{"formula": "free-standing (010) slab of polar orthorhombic (Pca21) Hf0.5Zr0.5O2 with 4 cation layers", "case": "c-axis polarization, plane-by-plane Hf/Zr alternation, top and bottom each with 2 × (2 F in place of one O) per 27 Å² cell", "xc": "one-shot HSE06 on r²SCAN+rVV10 orbitals and geometries", "remark": "not checked against measurements; it may have no barrier to the lower form; only metastable; the k-mesh can miss a band edge", "ionisation potential referenced to the higher of the two faces' vacuum levels [eV]": 10.62, "ionisation potential referenced to the lower of the two faces' vacuum levels [eV]": 8.52, "electron affinity referenced to the higher of the slab's two vacuum levels [eV]": 4.91, "electron affinity (E_vac − E_C), lower-E_vac surface [eV]": 2.81, "theoretical band-gap energy (counting any surface states) [eV]": 5.7}
{"formula": "free-standing (111) slab of polar orthorhombic (Pca21) HfO2 with 8 cation layers", "case": "polar c axis, 4 O replaced with F (2 F per O) on each face of a 45 Å² surface cell", "xc": "one-shot HSE06 on r²SCAN+rVV10 orbitals and geometries", "remark": "not checked against measurements; the k-mesh can miss a band edge", "ionization energy at the positive polar face [eV]": 7.40, "ionization energy of the negative polar surface [eV]": 9.76, "EA (positive polar face) [eV]": 3.49, "electron affinity of the negative polar surface [eV]": 5.85, "theoretical band-gap energy (counting any surface states) [eV]": 3.9}
{"formula": "unsupported (101) nanosheet comprising 3 cationic layers of t-ZrO2 (P42/nmc)", "case": "Miller indices refer to a 3.6 × 3.6 × 5.2 Å cell, 4 O per 45 Å² cell on each surface replaced by 2 F each", "xc": "HSE06 on r²SCAN+rVV10 geometries", "remark": "not checked against measurements; it may have no barrier to the lower form; only metastable; the k-mesh can miss a band edge", "ionization energy averaged over both surfaces [eV]": 11.21, "E_vac − E_CBM averaged over both faces [eV]": 5.17, "theoretical band-gap energy (counting any surface states) [eV]": 6.0}